When hexagonal titanium copper phosphide Ti6CuP2 (space group P-62m, No. 189) is calculated with PET-MAD-S 1.6 (machine-learned potential), the elastic constant C44 is 94.31 GPa, the Poisson's ratio (Hill average) is 0.269, the longitudinal speed of sound in a polycrystal is 7.059 km/s, the transverse speed of sound in a polycrystal is 3.967 km/s and the elastic Debye temperature is 533.5 K.

When monoclinic hafnium oxide Hf2O3 (space group C2/m, No. 12) (uniaxial strain ∥ [010]: -1.5%) is calculated with r2SCAN, the longest distance from Hf to its first shell of neighbours is 2.233 Å and the mean transverse strain is 0.541 %.

We ran PET-OMat-S (machine-learned potential) on IrNi3Ag6Al2 (space group P3m1) (remark: without LO-TO splitting) and found that its highest zone-center phonon is 278 cm-1.

When orthorhombic V2Al intermetallic (space group Cmcm, No. 63) is calculated with r2SCAN, the transverse speed of sound in a polycrystal is 3.700 km/s and the elastic Debye temperature is 513.5 K.

When orthorhombic ordered Sn0.375Si0.625 (space group Pmm2, No. 25) is calculated with GFN1-xTB (tight binding) (remark: without LO-TO splitting), the highest zone-center phonon is 470 cm-1.

We ran r2SCAN+D3(BJ) on C12H8AuN5O3 (space group C2) and found that its volume is 11.3 Å³/atom.

When orthorhombic AlNbRu2Co2 intermetallic (space group Imm2, No. 44) is calculated with PBEsol, the volume is 13.4 Å³/atom.

When orthorhombic tantalum tungsten chromium nitride Ta4WCr3N4 (space group Amm2, No. 38) is calculated with PBEsol, the volume is 11.2 Å³/atom.

When ilmenite-type CuVO3 (space group R-3, No. 148) is calculated with EV93, the median energy of the optical transitions is 1.748 eV.

When monoclinic MgAl2Se2S2 (space group C2, No. 5) is calculated with DD-r2SCANH, the calculated band gap is 4.28 eV.

When Pb3ZrTi2O9 (space group Cm) is calculated with r2SCAN, the formation energy is -2.64 eV/atom.

When trigonal Cd6S2SeTe3 (space group P3m1, No. 156) is calculated with SevenNet-l3i5 (machine-learned potential), the shear modulus (Hill average) is 12.44 GPa, the Young's modulus (Hill average) is 33.76 GPa, the elastic constant C11 is 55.18 GPa, the elastic constant C12 is 33.27 GPa, the elastic constant C13 is 27.07 GPa and the elastic constant C33 is 67.95 GPa.

We ran PBEsol on monoclinic Rb4TeSSe4 (space group Cm, No. 8) and found that its volume is 33.0 Å³/atom.

When orthorhombic titanium chloride TiCl2 (space group Fmm2, No. 42) (-0.5% (010) biaxial strain) is calculated with DD-RSH-CAM, the calculated smallest direct gap is 1.636 eV.

When orthorhombic ordered Fe2Si1.5Ge1.5 (space group C222, No. 21) (uniaxial strain ∥ [001]: +0.75%) is calculated with HSE06, the calculated band gap is 0.77 eV.

We ran HSE06 on hexagonal zirconium palladium germanide ZrPdGe (space group P6_3mc, No. 186) and found that its calculated band gap is 0.00 eV.